According to r²SCAN, BaIr₄Ga₆ in P-6m2, No. 187 has a mean Ba Bader volume of 22.4 Å³, a mean Ir Bader volume of 21.8 Å³ and a mean Ga Bader volume of 13.4 Å³.
At the r²SCAN level, Ni9In2Sn in P4/mmm shows a mean Ni Bader volume of 12.1 Å³, a mean In Bader volume of 14.1 Å³ and a mean Sn Bader volume of 14.8 Å³.
At the r²SCAN level, ScMgZrAl in F-43m, No. 216 shows a mean Sc Bader volume of 13.4 Å³, a mean Mg Bader volume of 7.6 Å³, a mean Zr Bader volume of 25.2 Å³ and a mean Al Bader volume of 35.2 Å³.
At the r²SCAN+rVV10 level, Rb₂Cu₂NpTe₄ in C2/m, No. 12 shows a mean Rb Bader volume of 28.9 Å³, a mean Cu Bader volume of 16.0 Å³, a mean Np Bader volume of 21.9 Å³ and a mean Te Bader volume of 42.0 Å³.
At the r²SCAN level, Na₃Mn₂CrSe₆ in C2/m, No. 12 shows a mean Na Bader volume of 9.5 Å³, a mean Mn Bader volume of 11.4 Å³, a mean Cr Bader volume of 10.7 Å³ and a mean Se Bader volume of 32.0 Å³.
According to r²SCAN, BaNbS₃ in Pm-3m, No. 221 has a mean Ba Bader volume of 26.3 Å³, a mean Nb Bader volume of 12.2 Å³ and a mean S Bader volume of 25.9 Å³.
At the r²SCAN+rVV10 level, Sn₃PoSe₈ in R-3m, No. 166 shows a mean Sn Bader volume of 16.9 Å³, a mean Po Bader volume of 22.6 Å³ and a mean Se Bader volume of 32.1 Å³.
According to r²SCAN+rVV10, C₆H₈Cl₂N₄ in C2/c, No. 15 has a mean C Bader volume of 9.9 Å³, a mean H Bader volume of 3.9 Å³, a mean N Bader volume of 12.6 Å³ and a mean Cl Bader volume of 34.9 Å³.
At the r²SCAN+rVV10 level, IrOF₂ in Pca2₁, No. 29 shows a mean Ir Bader volume of 11.8 Å³, a mean O Bader volume of 8.8 Å³ and a mean F Bader volume of 12.2 Å³.
At the r²SCAN level, AgSnSe₂ in P4/mmm, No. 123 shows a mean Ag Bader volume of 19.4 Å³, a mean Sn Bader volume of 20.4 Å³ and a mean Se Bader volume of 26.8 Å³.
According to r²SCAN, NiZrS₂ in Pnma, No. 62 has a mean Ni Bader volume of 11.9 Å³, a mean Zr Bader volume of 12.7 Å³ and a mean S Bader volume of 22.1 Å³.
According to r²SCAN, Ti₂GaAl₆ in C2/m, No. 12 has a mean Ti Bader volume of 12.0 Å³, a mean Ga Bader volume of 19.4 Å³ and a mean Al Bader volume of 16.5 Å³.
At the r²SCAN level, ZnSnF₆ in R-3, No. 148 shows a mean Zn Bader volume of 8.4 Å³, a mean Sn Bader volume of 9.2 Å³ and a mean F Bader volume of 14.8 Å³.
According to r²SCAN, Sm₃BeCrS₇ in P6₃, No. 173 has a mean Sm Bader volume of 17.7 Å³, a mean Be Bader volume of 2.0 Å³, a mean Cr Bader volume of 9.5 Å³ and a mean S Bader volume of 26.4 Å³.
At the r²SCAN level, Sc₂AlN in P6₃/mmc, No. 194 shows a mean Sc Bader volume of 10.8 Å³, a mean Al Bader volume of 28.4 Å³ and a mean N Bader volume of 14.4 Å³.
At the r²SCAN level, La₆Co₂Zn in Immm, No. 71 shows a mean La Bader volume of 28.9 Å³, a mean Co Bader volume of 22.5 Å³ and a mean Zn Bader volume of 32.9 Å³.
At the r²SCAN+rVV10 level, CsMgInAs₂ in C2/m, No. 12 shows a mean Cs Bader volume of 41.2 Å³, a mean Mg Bader volume of 6.8 Å³, a mean In Bader volume of 24.5 Å³ and a mean As Bader volume of 41.8 Å³.
At the r²SCAN+U level, AgCuCo₂F₈ in Cmmm, No. 65 shows a mean Ag Bader volume of 16.0 Å³, a mean Cu Bader volume of 8.1 Å³, a mean Co Bader volume of 9.5 Å³ and a mean F Bader volume of 13.0 Å³.
According to r²SCAN, alpha-Hf₂O(PO₄)₂ has a mean Hf Bader volume of 10.0 Å³, a mean P Bader volume of 2.7 Å³ and a mean O Bader volume of 15.8 Å³.
According to r²SCAN, Ca₃UO₆ in R-3, No. 148 has a mean Ca Bader volume of 12.4 Å³, a mean U Bader volume of 14.3 Å³ and a mean O Bader volume of 16.8 Å³.
According to r²SCAN, NaCuF₄ in P2₁/c, No. 14 has a mean Na Bader volume of 8.3 Å³, a mean Cu Bader volume of 8.3 Å³ and a mean F Bader volume of 14.2 Å³.
At the r²SCAN level, PtCuZn in P3m1, No. 156 shows a mean Pt Bader volume of 18.4 Å³, a mean Cu Bader volume of 11.0 Å³ and a mean Zn Bader volume of 10.7 Å³.
According to r²SCAN+rVV10, CaLaCuTeSe₂ in Cmcm, No. 63 has a mean Ca Bader volume of 15.0 Å³, a mean La Bader volume of 21.9 Å³, a mean Cu Bader volume of 15.5 Å³, a mean Te Bader volume of 40.7 Å³ and a mean Se Bader volume of 35.5 Å³.
At the r²SCAN level, BaPd₄SnAs₂ in P4/mmm, No. 123 shows a mean Ba Bader volume of 24.2 Å³, a mean Pd Bader volume of 19.9 Å³, a mean Sn Bader volume of 17.5 Å³ and a mean As Bader volume of 21.3 Å³.